Calculations on Ca on Al's site next to Mg on Al's site in α-Al2O3 in R-3c (charge -1, spin 1/2, about C1 symmetry, nucleus: Al with 6 O at 1.85 to 1.98 Å, 2.8 Å from the atom with the most spin) with HSE yield a quadrupole coupling eQVzz/h of ²⁷Al of -2.08 MHz, a field-gradient asymmetry η of 0.85, a net spin on the atom (in its Voronoi cell) of -0.004 electrons, a net s spin on the atom (in its PAW sphere) of -0.001 electrons, a net p spin on the atom (in its PAW sphere) of -0.002 electrons and a net d spin on the atom (in its PAW sphere) of -0.001 electrons. Calculations on the Be–Sc complex (BeAl–ScAl) in 2H-aluminium nitride (charge +1, spin 1, about C1 symmetry, nucleus: Al with 4 N at 1.85 to 1.94 Å, 3.81 Å from the atom with the most spin) with r2SCAN on HSE06 geometries yield a quadrupole coupling eQVzz/h of ²⁷Al of 7.14 MHz and a net spin on the atom (in its Voronoi cell) of -0.003 electrons.